DFT results

loss of H from cyclo[C(CH(CH₃)₂)CH₂CH₂C(CH₃)CHCH]* to the surface, giving cyclo[C(CH(CH₃)₂)CHCH₂C(CH₃)CHCH]* + H*, on Ru(10-15)
functional: harmonic transition-state theory on r2SCAN+rVV10//rev-vdW-DF2
remark: the same calculation in rev-vdW-DF2 missed its lab check on barriers
base-10 logarithm of the forward reaction rate constant in s⁻¹ at 200 °C: 12.2
base-10 logarithm of the forward reaction rate constant in s⁻¹ at 300 °C: 12.3
base-10 logarithm of the forward reaction rate constant in s⁻¹ at 400 °C: 12.4
log10 of the reverse rate constant in s⁻¹ at 300 °C, per site at unit coverages: 6.2
log10 of the reaction probability per gas-surface collision at 300 °C: 0.0

surface reaction SiHCl₃_ads → SiHCl₂_ads + Cl_ads on single-crystal Mo(110)
functional: harmonic transition-state theory on optB88-vdW//rev-vdW-DF2
remark: the same calculation in rev-vdW-DF2 missed its lab check on barriers; the path may rise further; it probably has a faster way to split; only an estimate, as no saddle converged; further bonds break past the saddle
base-10 logarithm of the forward reaction rate constant in s⁻¹ at 200 °C: 11.0
base-10 logarithm of the forward reaction rate constant in s⁻¹ at 300 °C: 11.2
base-10 logarithm of the forward reaction rate constant in s⁻¹ at 400 °C: 11.4
log10 of the reverse rate constant in s⁻¹ at 300 °C, per site at unit coverages: -12.4
log10 of the reaction probability per gas-surface collision at 300 °C: -0.1

reaction CuCl* + SiH3* → Cu* + SiH3Cl* on Cu(111)
functional: harmonic transition-state theory on optB88-vdW//rev-vdW-DF2
remark: the same calculation in rev-vdW-DF2 missed its lab check on barriers; the saddle is only one stage's, and another may be higher; DFT didn't follow the whole path
common logarithm of the rate constant of the forward reaction in s⁻¹ per site, at 200 °C and unit coverages: 5.3
common logarithm of the rate constant of the forward reaction in s⁻¹ per site, at 300 °C and unit coverages: 6.4
common logarithm of the rate constant of the forward reaction in s⁻¹ per site, at 400 °C and unit coverages: 7.2
log10 of the reverse rate constant in s⁻¹ at 300 °C, per site at unit coverages: 12.2

the reaction CH2CHCH2* → CH2CHCH* + H* on Ir(211)
functional: harmonic transition-state theory on r2SCAN+rVV10//rev-vdW-DF2
remark: the same calculation in rev-vdW-DF2 missed its lab check on barriers
base-10 logarithm of the forward reaction rate constant in s⁻¹ at 200 °C: 7.8
base-10 logarithm of the forward reaction rate constant in s⁻¹ at 300 °C: 8.5
base-10 logarithm of the forward reaction rate constant in s⁻¹ at 400 °C: 9.1
log10 of the reverse rate constant in s⁻¹ at 300 °C, per site at unit coverages: 6.9

the reaction Al(C2H5)3I* + TiI3* → Al(C2H5)2I* + Ti(C2H5)I3* on Al-terminated γ-TiAl(110)
functional: harmonic transition-state theory on r2SCAN+rVV10//rev-vdW-DF2
remark: the same calculation in rev-vdW-DF2 missed its lab check on barriers; the energy of spin polarization is rev-vdW-DF2's; the program warned about an electronic state; only an estimate, as no saddle converged; the slab's lower magnetic state isn't used
common logarithm of the rate constant of the forward reaction in s⁻¹ per site, at 200 °C and unit coverages: 7.2
common logarithm of the rate constant of the forward reaction in s⁻¹ per site, at 300 °C and unit coverages: 7.8
common logarithm of the rate constant of the forward reaction in s⁻¹ per site, at 400 °C and unit coverages: 8.2
log10 of the reverse rate constant in s⁻¹ at 300 °C, per site at unit coverages: 3.7

reaction Zr(CH3)Cp2* → Zr(CH3)(Cp)* + (Cp)* on Si-terminated ZrSi2(021) (axes c < a < b)
functional: harmonic transition-state theory on r2SCAN+rVV10//rev-vdW-DF2
remark: the same calculation in rev-vdW-DF2 missed its lab check on barriers; DFT didn't follow the whole path; further bonds break past the saddle
base-10 logarithm of the forward reaction rate constant in s⁻¹ at 200 °C: 5.4
base-10 logarithm of the forward reaction rate constant in s⁻¹ at 300 °C: 6.9
base-10 logarithm of the forward reaction rate constant in s⁻¹ at 400 °C: 7.9
log10 of the reverse rate constant in s⁻¹ at 300 °C, per site at unit coverages: 4.4

elementary step *Ti(NH₂)Cl₂ → *Ti(HCl)(NH)Cl on the N/Ti-terminated (100) surface of TiN
functional: harmonic transition-state theory on optB88-vdW//rev-vdW-DF2
remark: the same calculation in rev-vdW-DF2 missed its lab check on barriers
base-10 logarithm of the forward reaction rate constant in s⁻¹ at 200 °C: -12.1
base-10 logarithm of the forward reaction rate constant in s⁻¹ at 300 °C: -7.5
base-10 logarithm of the forward reaction rate constant in s⁻¹ at 400 °C: -4.3
lg(k_rev/s⁻¹) at 300 °C: 12.2

SiCl₂I* → SiClI* + Cl* on the Mo/Si-terminated (110) surface of tetragonal MoSi₂
functional: harmonic transition-state theory on optB88-vdW//rev-vdW-DF2
remark: the same calculation in rev-vdW-DF2 missed its lab check on barriers
base-10 logarithm of the forward reaction rate constant in s⁻¹ at 200 °C: 12.0
base-10 logarithm of the forward reaction rate constant in s⁻¹ at 300 °C: 12.1
base-10 logarithm of the forward reaction rate constant in s⁻¹ at 400 °C: 12.2
log10 of the reverse rate constant in s⁻¹ at 300 °C, per site at unit coverages: 11.8

the reaction CH3CH(CH2)NC(CH3)NCH(CH3)CH3* → CH3CH(CH)NC(CH3)NCH(CH3)CH3* + H* on Co(0001)
functional: harmonic transition-state theory on RPBE//rev-vdW-DF2
base-10 logarithm of the forward reaction rate constant in s⁻¹ at 200 °C: 7.7
base-10 logarithm of the forward reaction rate constant in s⁻¹ at 300 °C: 8.7
base-10 logarithm of the forward reaction rate constant in s⁻¹ at 400 °C: 9.5
log10 of the reverse rate constant in s⁻¹ at 300 °C, per site at unit coverages: 5.9

loss of one H atom from adsorbed C₂H₄ to the surface, forming CH₂CH* and H*, on Al-terminated Al₃Ti(110)
functional: harmonic transition-state theory on r2SCAN+rVV10//rev-vdW-DF2
remark: the same calculation in rev-vdW-DF2 missed its lab check on barriers
base-10 logarithm of the forward reaction rate constant in s⁻¹ at 200 °C: 5.2
base-10 logarithm of the forward reaction rate constant in s⁻¹ at 300 °C: 6.6
base-10 logarithm of the forward reaction rate constant in s⁻¹ at 400 °C: 7.6
log10 of the reverse rate constant in s⁻¹ at 300 °C, per site at unit coverages: 6.3
log10 of the reaction probability per gas-surface collision at 300 °C: -5.9

the reaction Mo(NH)Cl4* → MoCl4* + NH* on Mo/N-terminated β-Mo2N(001)
functional: harmonic transition-state theory on optB88-vdW//rev-vdW-DF2
remark: the same calculation in rev-vdW-DF2 missed its lab check on barriers
base-10 logarithm of the forward reaction rate constant in s⁻¹ at 200 °C: 2.4
base-10 logarithm of the forward reaction rate constant in s⁻¹ at 300 °C: 4.3
base-10 logarithm of the forward reaction rate constant in s⁻¹ at 400 °C: 5.7
log10 of the reverse rate constant in s⁻¹ at 300 °C, per site at unit coverages: -2.0

loss of one I atom from adsorbed SiICH₃ to the surface, forming SiCH₃* and I*, on Si-terminated Mo₃Si(110)
functional: harmonic transition-state theory on RPBE//rev-vdW-DF2
base-10 logarithm of the forward reaction rate constant in s⁻¹ at 200 °C: 12.0
base-10 logarithm of the forward reaction rate constant in s⁻¹ at 300 °C: 12.1
base-10 logarithm of the forward reaction rate constant in s⁻¹ at 400 °C: 12.2
log10 of the reverse rate constant in s⁻¹ at 300 °C, per site at unit coverages: 9.8

cyclo[CH(O)CHCHCHCH]* + O* → cyclo[CCH(O)CHCHCH]* + OH* on Rh(211)
functional: harmonic transition-state theory on RPBE//rev-vdW-DF2
common logarithm of the rate constant of the forward reaction in s⁻¹ per site, at 200 °C and unit coverages: -6.5
common logarithm of the rate constant of the forward reaction in s⁻¹ per site, at 300 °C and unit coverages: -3.1
common logarithm of the rate constant of the forward reaction in s⁻¹ per site, at 400 °C and unit coverages: -0.7
log10 of the reverse rate constant in s⁻¹ at 300 °C, per site at unit coverages: 1.0

reaction Ru(acac)3* + H* → Ru(acac)2* + Hacac* on Al-terminated RuAl(100), Hacac: acetylacetone (enol), acac: acetylacetonate
functional: harmonic transition-state theory on rev-vdW-DF2
remark: this method missed its lab check on barriers; the path may rise further; only an estimate, as no saddle converged
common logarithm of the rate constant of the forward reaction in s⁻¹ per site, at 200 °C and unit coverages: 10.4
common logarithm of the rate constant of the forward reaction in s⁻¹ per site, at 300 °C and unit coverages: 10.7
common logarithm of the rate constant of the forward reaction in s⁻¹ per site, at 400 °C and unit coverages: 10.9
log10 of the reverse rate constant in s⁻¹ at 300 °C, per site at unit coverages: -25.0

the reaction CH3C(CH)OH* → CH3C(CH)O* + H* on Si-terminated CoSi2(111)
functional: harmonic transition-state theory on RPBE//rev-vdW-DF2
base-10 logarithm of the forward reaction rate constant in s⁻¹ at 200 °C: 9.4
base-10 logarithm of the forward reaction rate constant in s⁻¹ at 300 °C: 10.1
base-10 logarithm of the forward reaction rate constant in s⁻¹ at 400 °C: 10.5
log10 of the reverse rate constant in s⁻¹ at 300 °C, per site at unit coverages: 3.2

loss of hydrogen to the surface, cyclo[C(CH₂CH₃)(SiH)CHCHCHCH]* → cyclo[C(CH₂CH₃)(Si)CHCHCHCH]* + H*, on Ni-terminated δ-Ni₂Si(100) (axes b < a < c)
functional: harmonic transition-state theory on r2SCAN+rVV10//rev-vdW-DF2
remark: the same calculation in rev-vdW-DF2 missed its lab check on barriers
base-10 logarithm of the forward reaction rate constant in s⁻¹ at 200 °C: 13.0
base-10 logarithm of the forward reaction rate constant in s⁻¹ at 300 °C: 13.0
base-10 logarithm of the forward reaction rate constant in s⁻¹ at 400 °C: 13.1
log10 of the reverse rate constant in s⁻¹ at 300 °C, per site at unit coverages: 11.1

reaction Ti(CH3)(Cp)* → Ti(CH3)* + (Cp)* on Si-terminated TiSi(210) (axes b < c < a)
functional: harmonic transition-state theory on rev-vdW-DF2
remark: this method missed its lab check on barriers; the saddle has no imaginary mode on a rigid slab; DFT didn't follow the whole path
base-10 logarithm of the forward reaction rate constant in s⁻¹ at 200 °C: -5.6
base-10 logarithm of the forward reaction rate constant in s⁻¹ at 300 °C: -2.4
base-10 logarithm of the forward reaction rate constant in s⁻¹ at 400 °C: -0.1
log10 of the reverse rate constant in s⁻¹ at 300 °C, per site at unit coverages: 10.0